Computed values

At the r2SCAN meta-GGA level, the (11-21) facet of RuScSi in P-62m shows an energy of hydrogen adsorption with the regularized-restored SCAN (r²SCAN) functional of -1.128 eV.

According to r2SCAN meta-GGA, V8N in C2/m has a ΔHf of -0.4 eV per atom.

According to GW (G₀W₀@r²SCAN), Cd2Ta2O7 (cadmium pyrotantalate) in Fd-3m (start: r²SCAN) has a theoretical energy band gap of 3.8 eV. In experiments on Cd2Ta2O7 (Fd-3m), the band gap is 3.35 eV.

At the r²SCAN0 level, LuPr7Cs24O24 in Cm (remark: 4f moments left out) shows a total magnetic moment per atom of 0.0 Bohr magnetons per atom.

At the the study of a defect (r²SCAN, against HSE06's band edges) level, a Na interstitial defect (Na_i) in GaIn3O6 in Ia-3 shows a defect formation enthalpy at mid-gap EF under the growth conditions most favourable to the defect of 0.74 eV and a midgap interstitial formation energy E_form relative to the elemental phase of -0.74 eV.

At the G₀W₀@r²SCAN level, magnesite (magnesium carbonate) in R-3c shows a theoretical Eg^dir (G0W0+SOC) of 9.58 eV and a theoretical energy difference between the lowest direct and fundamental quasiparticle gaps (G₀W₀ including spin–orbit coupling) of 0.44 eV.

At the r2SCAN meta-GGA level, the (001) facet of IrSnSe in P21/c shows a work function of 4.8 eV.

According to r2SCAN meta-GGA, the (013) facet of V3NbC2 in Imma has a work function of 4.3 eV.